Computed values

DFT (PBE) run on Rb5GaSe4 (Cmc21), no spin finished: calculated density = 3.31 g/cm3, cohesive energy Ec = 2.76 eV/atom
DFT (r2SCAN) run on OsGaGe (P4/nmm) finished: calculated density = 11.31 g/cm3, cohesive energy Ec = 4.99 eV/atom, DOS at the Fermi level = 0.31 per eV per atom
DFT (PBE) run on tellurium trioxide (TeO3) (R32) finished: calculated density = 5.40 g/cm3, energy relative to the most stable decomposition products = 161 meV per atom, cohesive energy Ec = 3.56 eV/atom; vs expt.: TeO3 (α): density = 5.08 g/cm³
DFT (r2SCAN) run on Na3NCl6 (P-1) finished: calculated density = 2.05 g/cm3, energy relative to the most stable decomposition products = 36 meV per atom, cohesive energy Ec = 2.84 eV/atom